TiAl3-type Pd3In [I4/mmm], at 2.5 GPa by DFT (PBEsol) → lowest q = 0 optical phonon frequency ν_opt (minus sign if imaginary) 143.2 cm-1
BaPd2Ga [#166] by DFT (PBEsol) → lowest q = 0 optical phonon frequency ν_opt (minus sign if imaginary) 56.34 cm-1, ab-plane electron-phonon resistivity at 300 K 20.22 μΩ·cm, ρph(300 K) along c 85.67 μΩ·cm, EPC constant λ 0.505, electron MFP at 300 K 5.792 nm
K2BaMo2O8 [#166], +2% uniaxial strain along [1-100], other dimensions held by DFT (r2SCAN) → lowest q = 0 optical phonon frequency ν_opt (minus sign if imaginary) -31.79 cm-1, average ε∞ 2.902, orientationally averaged refractive index in the long-wavelength limit 1.704
PSeCl [#160] by rev-vdW-DF2 → lowest q = 0 optical phonon frequency ν_opt (minus sign if imaginary) 113.6 cm-1
CsRb2KS2 [#115], +1.2% uniaxial strain along [100] by DFT (r2SCAN) → lowest q = 0 optical phonon frequency ν_opt (minus sign if imaginary) 46.55 cm-1, average ε∞ 3.052, orientationally averaged refractive index in the long-wavelength limit 1.747
Ba3ZnO [#221] by DFT (r2SCAN) → lowest q = 0 optical phonon frequency ν_opt (minus sign if imaginary) 18.84 cm-1
RbKO [#166] by DFT (PBEsol) → lowest q = 0 optical phonon frequency ν_opt (minus sign if imaginary) 81.37 cm-1, mean κ_lat (T = 300 K) 1.740 W m⁻¹ K⁻¹, basal-plane (⊥ c) lattice thermal conductivity at T = 300 K 1.773 W m⁻¹ K⁻¹, κL,c(300 K) 1.674 W m⁻¹ K⁻¹, average lattice thermal conductivity of the isotopically pure crystal at 300 K 1.743 W m⁻¹ K⁻¹, average ε∞ 3.401
CuAuSn [R-3m] by PET-MAD-S 1.6 (machine-learned potential) → lowest q = 0 optical phonon frequency ν_opt (minus sign if imaginary) 32.88 cm-1
CaAuSi2 [P63/mmc] by MACE-MPA-0 (machine-learned potential) → lowest q = 0 optical phonon frequency ν_opt (minus sign if imaginary) 30.60 cm-1
Y6Zn3AlGa2 [#71] by DFT (r2SCAN) → lowest q = 0 optical phonon frequency ν_opt (minus sign if imaginary) 55.47 cm-1
Ge2SiC [P3m1] by DFT (PBEsol) → lowest q = 0 optical phonon frequency ν_opt (minus sign if imaginary) 47.87 cm-1
β-aluminium titanate, -1% uniaxial strain along [001] by DFT (r2SCAN) → lowest q = 0 optical phonon frequency ν_opt (minus sign if imaginary) 175.8 cm-1, average ε∞ 3.849, orientationally averaged refractive index in the long-wavelength limit 1.962; vs measured: unstrained Al2TiO5 (Cmcm): refractive index = 2.06 (at 589 nm, greatest principal value)